| Crystal | System | Theory | Remark | Result |
|---|---|---|---|---|
| 180° wall between polar domains on the (11-20) plane of wurtzite GaN | armchair inversion domain boundary, +4% biaxial strain perpendicular to the c axis | r2SCAN meta-GGA | not checked against measurements | wall energy 291.2 mJ/m²; barrier for the whole wall to move one step 242.5 mJ/m²; change in polarization across the wall 240.2 μC/cm² |
| 180° domain wall on (010) in polar orthorhombic (Pca21) Hf0.5Zr0.5O2 | with the tetragonal pattern reversed and the polar layers shifted by half a cell, cations ordered in planes that alternate along c | LDA on r2SCAN+rVV10 geometries | not checked against measurements | wall energy 360.1 mJ/m²; barrier for the whole wall to move one step (with oxygen staying in its cation tetrahedron) 394.1 mJ/m² |
| the 180° domain wall on (10-10) in wurtzite ZnS | the zigzag inversion boundary IDB*, at +2% biaxial strain across the polar axis | LDA on r2SCAN+rVV10 geometries | not checked against measurements | wall energy 150.9 mJ/m²; barrier for the whole wall to move one step 239.2 mJ/m² |
| 180° wall between polar domains on the (11-20) plane of wurtzite Al0.917Mg0.042Ti0.042N | armchair inversion domain boundary, single random configuration of 240 sites | r2SCAN+rVV10 | not checked against measurements | wall energy 279 mJ/m²; mean barrier for the wall to move one step, held flat 288 mJ/m² |